DFT results

Within r²SCAN+rVV10, tetradymite-type Bi2Te2Se is found to have a linear strain along a (%) per 1% increase in volume of 0.17 and an axial strain εc (%) at a volume strain of 1% of 0.67. Ta2Te in P4/nmm was studied in r²SCAN+rVV10, where its linear strain along a (%) per 1% increase in volume equals 0.12 and its axial strain εc (%) at a volume strain of 1% equals 0.76. Within r2SCAN meta-GGA, Mn2Ta Laves phase (remark: In frozen waves, with the same functional and other k-points, the mode nearest to the one at 90 cm⁻¹ lies at 102, so that frequency is doubtful) is found to have a linear strain along a (%) per 1% increase in volume of 0.37 and an axial strain εc (%) at a volume strain of 1% of 0.26. Within r2SCAN meta-GGA, Ti5HfN5 in C2/m, monoclinic is found to have a linear strain along a (%) per 1% increase in volume of 0.36, a Δb/b (%) per 1% ΔV/V of 0.28 and an axial strain εc (%) at a volume strain of 1% of 0.36. Within r2SCAN meta-GGA, PtMgSr in Pnma, orthorhombic is found to have a linear strain along a (%) per 1% increase in volume of 0.31, a Δb/b (%) per 1% ΔV/V of 0.23 and an axial strain εc (%) at a volume strain of 1% of 0.45. Within r2SCAN meta-GGA, avogadrite (potassium fluoborate) in Pnma, orthorhombic is found to have a linear strain along a (%) per 1% increase in volume of 0.29, a Δb/b (%) per 1% ΔV/V of 0.38 and an axial strain εc (%) at a volume strain of 1% of 0.33. Within r²SCAN+rVV10, germanium(IV) sulfide in P42/nmc, tetragonal is found to have a linear strain along a (%) per 1% increase in volume of 0.09 and an axial strain εc (%) at a volume strain of 1% of 0.81. Within r2SCAN meta-GGA, Sc2GeO5 in C2/c, monoclinic is found to have a linear strain along a (%) per 1% increase in volume of 0.29, a Δb/b (%) per 1% ΔV/V of 0.32 and an axial strain εc (%) at a volume strain of 1% of 0.39. Within r2SCAN meta-GGA, manganese distannide in I4/mcm, tetragonal is found to have a linear strain along a (%) per 1% increase in volume of 0.32 and an axial strain εc (%) at a volume strain of 1% of 0.36. Within r²SCAN+rVV10, Sn2CsCl5 in I4/mcm, tetragonal is found to have a linear strain along a (%) per 1% increase in volume of 0.23 and an axial strain εc (%) at a volume strain of 1% of 0.53. WGaBiO6 in P-31c, trigonal was studied in r2SCAN meta-GGA, where its linear strain along a (%) per 1% increase in volume equals 0.21 and its axial strain εc (%) at a volume strain of 1% equals 0.59. Within r2SCAN meta-GGA, anticotunnite lithia is found to have a linear strain along a (%) per 1% increase in volume of 0.26, a Δb/b (%) per 1% ΔV/V of 0.37 and an axial strain εc (%) at a volume strain of 1% of 0.37. Zr4ON3 in Cmmm was studied in r2SCAN meta-GGA, where its linear strain along a (%) per 1% increase in volume equals 0.33, its Δb/b (%) per 1% ΔV/V equals 0.34 and its axial strain εc (%) at a volume strain of 1% equals 0.33. Within r2SCAN meta-GGA, Bi3TeO9B in P63, hexagonal is found to have a linear strain along a (%) per 1% increase in volume of 0.30 and an axial strain εc (%) at a volume strain of 1% of 0.40. hexagonal tungsten monocarbide in P-6m2, hexagonal was studied in r2SCAN meta-GGA, where its linear strain along a (%) per 1% increase in volume equals 0.36 and its axial strain εc (%) at a volume strain of 1% equals 0.27.